Computed values

We ran DFT-PBEsol on Ni(Fe) in hexagonal Fe₃Sn (space group P6₃/mmc) (1 in 18) and found that its electronic DOS in a window of about ±0.4 eV centered on the Fermi energy is 0.805 states/eV per atom, its degree of spin polarisation around EF is -30.05 %, its net spin magnetization integrated over the cell is 37.5 Bohr magnetons and its maximum spin magnetic moment on a single atom is 2.248 Bohr magnetons. When Al(Pt)⁰ in rhombohedral AlPt₃Sc₂ (space group R-3m) (24-atom cell) is calculated with DFT-PBEsol, the electronic DOS in a window of about ±0.4 eV centered on the Fermi energy is 0.578 states/eV per atom. When orthorhombic Ag₅IrSc₆ (space group Cmmm) is calculated with DFT-PBEsol, the enthalpy of formation is -0.43 eV per atom. When tetragonal Ge₄Ni₂TiZr (space group P4mm) is calculated with r2SCAN+rVV10, the electronic DOS in a window of about ±0.4 eV centered on the Fermi energy is 0.649 states/eV per atom. When Ta6PtSn (space group Pm-3) is calculated with N12-SX, the electronic DOS in a window of about ±0.4 eV centered on the Fermi energy is 0.847 states/eV per atom. We ran DFT-r2SCAN on a neutral Nb-on-Na antisite in Na3NbSe4 (space group I-43m) (32-atom cell) and found that its average nearest-neighbor outward relaxation at the defect site is -0.436 Å and its maximum host-atom displacement is 0.510 Å. We ran DFT-r2SCAN on the orthorhombic C₄NiSc₃ (1 0 0) surface (space group Immm) (5.1 Å film) and found that its surface energy per unit area is 2.34 J m⁻². When the tetragonal Ge₂Rh₄Y (0 0 1) surface (space group P4₂/mnm) (9.6 Å film) is calculated with DFT-r2SCAN, the vacuum work function is 4.38 eV.